Ni₂Al₃ in No. 164, magnesium impurity atoms dissolved, element-rich limits at μi = μi(pure element) or where a vacancy formation energy reaches zero, other compounds neglected | PBEsol on r2SCAN geometries (remark: the same calculation in r2SCAN missed its lab check; this route is in doubt) | equilibrium activation energy of diffusion by Ni vacancies, from its most stable site (Ni-rich) 6.56 eV | equilibrium activation energy of diffusion by Al vacancies, from its most stable site (Ni-rich) 2.69 eV | equilibrium activation energy of diffusion by Ni vacancies, from its most stable site (Al-rich) 2.42 eV | equilibrium activation energy of diffusion by Al vacancies, from its most stable site (Al-rich) 3.72 eV
CH₂OH adsorbed on F-precovered Rh(111) with 11.9 F atoms per nm², cell cross-section 1.01 nm^2 | r2SCAN+rVV10//rev-vdW-DF2 (remark: the same calculation in rev-vdW-DF2 missed its lab check on clean surfaces; includes a transfer of charge that depends on the cell, and is probably overstated; the slab's lower magnetic state isn't used) | formation energy (against CH4(g), H2O(g) and H2(g)) 0.04 eV
a single Zn adatom on Ge(100)-(2×1), with one H on each dimer atom | transition-state theory on rev-vdW-DF2 with r2SCAN+rVV10's prefactor (remark: the same calculation in r2SCAN+rVV10 missed its lab check on barriers; only a scale, as the barrier is under 3 kT) | rate per path of hopping in the second easiest direction (250 °C) 5.2e+11 s⁻¹ | rate per path of hopping in the second easiest direction (400 °C) 8.5e+11 s⁻¹
α-cristobalite SiO2(101) with 4.9 NH2 per nm², etch step (*O)SiF3 + HF(g) + NH3(g) → *OH + NH3(g) + SiF4(g) (HF breaking the last Si-O back bond, with NH3 as the proton's relay; once the site has reacted with 2 HF), 1.63 nm² cell | r2SCAN+rVV10 (remark: not checked against measurements; a better way to the gas may need less; the surface is metastable, as it has a lower form) | desorption energy of both gaseous products 1.26 eV
amorphous InGaZnO4 with 6.9 OH per nm², band of the W-F stretch of F bonded to W (mixed with the bend of OH bonded to two Zn; the lower in wavenumber of 2 such; 2 modes per cell) at the reacting site after the step O-H* + WF6 → O-WF5* + HF, 1.2 nm² cell | DFT-PBEsol (remark: not checked against measurements; one small patch, and a learned potential made the glass; the product may have lower forms) | infrared intensity (per cell, field normal to the surface) 41 km/mol
wurtzite GaN, defect pair of Mn incorporated on the Ga sublattice and P incorporated on the N sublattice, charge +2, spin 1, about C3v symmetry, nucleus: P with 1 Mn at 2.16 Å and 3 Ga at 2.27 Å, part of the defect, 2.16 Å from the atom with the most spin | PBEsol on HSE06 geometries | net spin on the atom (in its Voronoi cell) -0.008 electrons
amorphous HfO₂ surface with OH at an areal density of 6.7 nm⁻², O atom (in C6H17HfN2O; bonded to H and Hf; donating an H bond to O) of the adsorbed product of the step O-Hf(NEtMe)3* + H2O → O-Hf(NEtMe)2(OH)* + HNEtMe (earlier: Hf(NEtMe)4 binds at O-H and loses NEtMe as HNEtMe), adsorbate coverage of 0.84 per nm² | r2SCAN ΔSCF on r2SCAN+rVV10 geometries (remark: not checked against measurements; one small patch, and a learned potential made the glass; the product may have lower forms) | core-level O 1s binding-energy shift (relative to O bonded to 2 H in gaseous H2O) -4.68 eV | initial-state part of the O 1s shift (relative to O bonded to 2 H in gaseous H2O) -1.34 eV | final-state (screening) part of the O 1s shift (relative to O bonded to 2 H in gaseous H2O) -3.34 eV
HfSSe (Se-Hf-S upward) on ZrS₂, AbC BaC stacked heterobilayer, anion positions in capital letters, lowest plane first, strained to remove the lattice mismatch | r2SCAN+rVV10 (remark: not checked against measurements) | valence band maximum relative to the vacuum above (at Γ) -6.113 eV | share of the valence band maximum on layer 1 from the bottom 0.00 % | share of the valence band maximum on layer 2 from the bottom 100 % | conduction band minimum relative to the vacuum above (at M) -5.267 eV | share of the conduction band minimum on layer 1 from the bottom 99 % | share of the conduction band minimum on layer 2 from the bottom 1 %
Ni2Si in Pnma, interstitial Os | DFT (r2SCAN) (remark: not checked against measurements; it pushes an atom of Ni off its site) | solution energy (against bulk Os) 3.75 eV
Hf diffusion along the Σ11 (113)[11̄0] symmetric tilt grain boundary in fcc Ir | DFT (r2SCAN) (remark: this method missed its lab check) | energy of the substitutional Hf above the most stable state of Hf there 0.00 eV | energy of the pair of substitutional Hf and a vacancy on Ir sites above the most stable state of Hf there 0.79 eV
Cl adatom on Si-terminated tetragonal MoSi₂(112) at a C₆H₆ precoverage of 1.8 nm⁻², cell cross-section 1.65 nm^2 | rev-vdW-DF2 (remark: an adsorbed state may be short-lived) | net Bader charge on the adsorbate -0.74 e | work function change on adsorption 0.20 eV | highest harmonic wavenumber of the adsorbate 279 cm-1
B on Mo's site in amorphous MoN, mean over sites | DFT (r2SCAN) (remark: not checked against measurements; a learned potential made the glass; other atoms move most in some hops; only 1 site gave a value; sites were chosen for an easy hop of the host's atom) | activation energy of the vacancy hop relative to Mo's own (barrier difference less binding) -0.16 eV
Cl-terminated Si₀.₅Ge₀.₅(100)-(2×1) (one Cl per dimer atom), one impact of a neutral 50 eV Ar atom, normal incidence (polar angle 0°), impact parameter 0.1 Å to the highest atom (Cl), 0.10 Å to Cl 2.0 Å above the top and 0.75 Å to Ge at the top, slab temperature 0 K | r2SCAN molecular dynamics (remark: not checked against measurements; the slab is thin for this impact; one trajectory, not a mean) | kinetic energy of the reflected Ar 1.42 eV | share of its energy that the reflected Ar keeps 2.8 % | exit angle of the reflected Ar (from the normal) 43 degrees | scattering angle of the reflected Ar (from its incident direction) 137 degrees
amorphous In-Ga-Zn oxide (In:Ga:Zn = 2:1:3), O atom (bonded to 1 In, 1 Ga and 2 Zn; 3.67 Å from the defect) at interstitial H (charge -1; as a hydroxyl; nearest metals Zn at 2.3 Å, In at 2.5 Å, Zn at 2.6 Å, In at 2.8 Å and In at 2.8 Å) | DFT (r2SCAN) (remark: such values missed their lab check; a learned potential made the glass; it may ionize in a larger cell; metals trap two of the electrons, and in HSE06 such forms are almost never as stable as charge +1; the sign means little, as η is near 1) | quadrupole coupling C_Q of ¹⁷O 3.09 MHz | field-gradient asymmetry η 0.93
hexagonal La₂O₃ in No. 164, defect pair of Zr incorporated on the La sublattice and the H interstitial, charge +1, spin 1/2, about C1 symmetry, nucleus: La with 7 O at 2.34 to 2.84 Å, 4.78 Å from the atom with the most spin | hybrid DFT (HSE06) (remark: hardly checked against measurements for such a metal; this charge is never the stable one; the isotropic part lacks core polarization) | isotropic ¹³⁹La hyperfine coupling a 42.5 MHz | axial ¹³⁹La hyperfine coupling b (A∥ = a + 2b) -0.76 MHz
amorphous InZnO_x (In/Zn = 1/5), O atom (bonded to 4 Zn; 3.49 Å from the defect) at two interstitial H from a split H2 (charge 0; as one H on metal and a hydroxyl; the metals nearest to either H are Zn at 1.6 Å, Zn at 2.4 Å, Zn at 2.5 Å, In at 2.6 Å and In at 2.7 Å) | HSE06 on r2SCAN geometries (remark: such values missed their lab check; a learned potential made the glass; includes a lasting rearrangement of the glass) | quadrupole coupling C_Q of ¹⁷O 1.56 MHz
Ni₃Al in No. 221, P interstitial, P_P2 = 1 bar, solid solution only, compounds not considered | r2SCAN+rVV10 on rescaled r2SCAN geometries (remark: not checked against measurements; run without spin, though r2SCAN would give the crystal moments; beyond the dilute limit, so only a formal value) | log10 of the solubility in P atoms per host atom (100 °C) 2.4 | log10 of the solubility in P atoms per host atom (400 °C) -1.2
the reaction CH3CH(CH3)OH* → CH3CH(CH3)O* + H* on Co(0001) | RPBE//rev-vdW-DF2 | activation barrier from the adsorbed reactant 0.96 eV | energy of the transition state relative to the gas-phase reactant 1.04 eV
luzonite Ga3AlAs4 in P-43m, Ca on Ga's site, an ordered alloy, with the pure elements as reservoirs | hybrid DFT (HSE06) (remark: not checked against measurements) | formation energy with Fermi level in mid gap 0.42 eV | most stable charge with Fermi level in mid gap -1 e | formation energy with Fermi level at valence band top (charge 0) 1.08 eV | formation energy with Fermi level at valence band top (charge -1) 1.26 eV
amorphous In-Ga oxide (In:Ga = 3:1), O atom (bonded to 3 In at 2.01 to 2.14 Å) (the lower in coupling of 2 such), defect-free, quenched sample 7 | HSE06 on r2SCAN geometries (remark: such values missed their lab check; a learned potential made the glass) | quadrupole coupling C_Q of ¹⁷O 4.41 MHz
amorphous GaZnO_x (Ga/Zn = 1/1), O atom (bonded to 2 Ga and 1 Zn; 3.20 Å from the defect) at an O vacancy (charge +2; the missing O was bonded to 1 Ga and 3 Zn; nearest metals Ga at 2.1 Å, Zn at 2.2 Å, Zn at 2.3 Å, Zn at 2.4 Å and Zn at 3.7 Å) | DFT (r2SCAN) (remark: not checked against measurements; a learned potential made the glass; without the cell's charged background, about 0.2 eV higher per unit of positive charge; with the core hole its sign may differ) | initial-state O 1s binding-energy shift (relative to its element's mean in the defect-free film) 0.43 eV | initial-state O 1s binding-energy shift (relative to the same atom without the defect) 0.46 eV
splitting of surface-bound SiHI₂ into adsorbed SiI₂ and one hydrogen adatom on the silicon-terminated (110) face of Mo₃Si precovered with 14.8 nitrogen atoms per square nanometer, cell cross-section 1.35 nm^2 | harmonic transition-state theory on RPBE//rev-vdW-DF2 (remark: the surface itself rearranges; the layer rearranges into a lower form than its reference; the layer has a lower arrangement that the search missed; counts from the reactant's rearranged layer; the top may be too high, as its layer is in a higher form than the reactant's; may include a further rebuilding of the surface) | log10 of the forward rate constant in s⁻¹ (200 °C) 2.0 | log10 of the forward rate constant in s⁻¹ (300 °C) 4.0 | log10 of the forward rate constant in s⁻¹ (400 °C) 5.4
a-Hf₂Si₂O₅N₂, reaction Hf-O + HBr → Hf-Br + H-O of one molecule with one Hf-O bond, for scission of one 2.01 Å bond chosen for a low saddle-point energy, between the attacked Hf (bonded to 5 O, 1 N) and the leaving O (bonded to 1 Si, 2 Hf, at 94° and 162° to the bond) | r2SCAN+rVV10 (remark: a learned potential made the glass; the molecule falls apart with no barrier) | computed gap of the cell at Γ (in the product) 3.45 eV
reaction Ti(N(CH3)2)2(NH)Cl2* + H* → Ti(N(CH3)2)2(NH)Cl* + HCl* on N/Ti-terminated TiN(100) | harmonic transition-state theory on optB88-vdW//rev-vdW-DF2 (remark: the same calculation in rev-vdW-DF2 missed its lab check on barriers; the path's real top is probably higher; only an estimate, as no saddle converged; a reactant or product has no intact minimum) | log10 of the forward rate constant in s⁻¹ (200 °C, per site at unit coverages) -9.8 | log10 of the forward rate constant in s⁻¹ (300 °C, per site at unit coverages) -5.7 | log10 of the forward rate constant in s⁻¹ (400 °C, per site at unit coverages) -2.8